Crystal  System  Theory  Remark  Initial-state ΔBE(In 1s) vs. the In mean in the defect-free film [eV]  Change in the atom's initial-state In 1s binding energy on introducing the defect [eV]
InGaZnO4 in the amorphous phase  In atom (with a share of the trapped electrons; neighbours O at 2.10, 2.18 and 2.20 Å; nearest metal Zn at 2.66 Å; 2.08 Å from the defect) at an O vacancy (charge 0; the missing O was bonded to 2 Ga and 1 Zn; nearest metals In at 2.1 Å, Zn at 2.1 Å, Ga at 2.2 Å, Ga at 2.9 Å and In at 3.2 Å)  r²SCAN  not checked against measurements; a learned potential made the glass; with the core hole its sign may differ  -0.06  -0.45